Calculated properties

Crystal, Symmetry, Method, Formation enthalpy [eV/atom]
cadmium beryllium tantalum oxide (Cd15Be8TaO24), "P1, #1", DFT-r2SCAN, -1.80
barium hafnium oxide (Ba2HfO4), "I4/mmm, #139", DFT-r2SCAN, -3.42